{"formula": "rhombohedral CdHgZn₃S₅", "sg": "R3m, No. 160", "case": "+1.6% biaxial strain in the (0001) plane", "xc": "r2SCAN meta-GGA", "electron effective mass [m_e]": 0.15}